First-principles data

Calculations on Ru3NiSc4 (No. 123) with r2SCAN yield an occupation n_3d per Sc atom of 1.8, an occupied Sc 3d band center relative to the Fermi level of -1.88 eV, an occupation n_3d per Ni atom of 8.9, an occupied Ni 3d band center relative to the Fermi level of -1.91 eV, an occupation n_4d per Ru atom of 7.6 and an occupied Ru 4d band center relative to the Fermi level of -1.76 eV.
With r²SCAN+rVV10, we obtain for C12H24INaO6 (No. 148) an occupation n_1s per H atom of 0.7, a H 1s-band center vs. VBM (occupied states) of -5.52 eV, an occupation n_2p per C atom of 2.7, a C 2p-band center vs. VBM (occupied states) of -5.97 eV, an occupation n_2p per O atom of 4.2 and an O 2p-band center vs. VBM (occupied states) of -4.34 eV.
With r2SCAN, we obtain for PtLa2Si (No. 38) an occupation n_5d per La atom of 2.1, an occupied La 5d band center relative to the Fermi level of -2.21 eV, an occupation n_4f per La atom of 0.2, an occupied La 4f band center relative to the Fermi level of -1.73 eV, an occupation n_5d per Pt atom of 8.9 and an occupied Pt 5d band center relative to the Fermi level of -3.50 eV.
Calculations on HfAc2Cs2S6 (No. 12) with r²SCAN+rVV10 yield an occupation n_5p per Cs atom of 6.0, a Cs 5p-band center vs. VBM (occupied states) of -7.65 eV, an occupation n_6d per Ac atom of 1.7, an occupation n_5f per Ac atom of 0.5, an Ac 5f-band center vs. VBM (occupied states) of -2.28 eV and an occupation n_5d per Hf atom of 2.5.
Calculations on Cs2SnPoSe2 (C2/m) with r²SCAN+rVV10 yield an occupation n_5p per Cs atom of 6.0, a Cs 5p-band center vs. VBM (occupied states) of -8.28 eV, an occupation n_5s per Sn atom of 1.3, a Sn 5s-band center vs. VBM (occupied states) of -7.62 eV, an occupation n_5p per Sn atom of 2.1 and an occupation n_6p per Po atom of 4.7.
With r2SCAN, we obtain for Ga2ZnCu4Ca (No. 166) an occupation n_4p per Ga atom of 3.1 and an occupied Ga 4p band center relative to the Fermi level of -3.04 eV.
Calculations on MnBa2Si2O7Cl (No. 100) with r²SCAN+U yield an occupation n_5p per Ba atom of 5.9, a Ba 5p-band center vs. VBM (occupied states) of -10.27 eV, an occupation n_3d per Mn atom of 4.9, a Mn 3d-band center vs. VBM (occupied states) of -3.10 eV, an occupation n_3p per Si atom of 0.9 and a Si 3p-band center vs. VBM (occupied states) of -3.88 eV.
Calculations on Cu2LaSrSb2 (No. 164) with r²SCAN+rVV10 yield an occupation n_5d per La atom of 2.3, an occupied La 5d band center relative to the Fermi level of -2.44 eV, an occupation n_4f per La atom of 0.2, an occupied La 4f band center relative to the Fermi level of -2.12 eV, an occupation n_3d per Cu atom of 9.8 and an occupied Cu 3d band center relative to the Fermi level of -3.40 eV.
With r²SCAN+rVV10, we obtain for AgLa2Te4 (No. 11) an occupation n_4d per Ag atom of 9.8, an occupied Ag 4d band center relative to the Fermi level of -5.32 eV, an occupation n_5d per La atom of 1.9, an occupation n_4f per La atom of 0.2, an occupied La 4f band center relative to the Fermi level of -2.12 eV and an occupation n_5s per Te atom of 1.7.
With r²SCAN+rVV10, we obtain for C13H17NO4 (P-1) an occupation n_2p per N atom of 3.8 and a N 2p-band center vs. VBM (occupied states) of -4.96 eV.
With r2SCAN, we obtain for MoV5 (No. 65) an occupation n_3d per V atom of 4.0, an occupied V 3d band center relative to the Fermi level of -1.46 eV, an occupation n_4d per Mo atom of 5.5 and an occupied Mo 4d band center relative to the Fermi level of -2.22 eV.
With r2SCAN, we obtain for Y4C2Te (No. 63) an occupation n_4d per Y atom of 2.0, an occupation n_2p per C atom of 3.4, an occupied C 2p band center relative to the Fermi level of -1.88 eV, an occupation n_5s per Te atom of 1.6, an occupied Te 5s band center relative to the Fermi level of -12.73 eV and an occupation n_5p per Te atom of 4.5.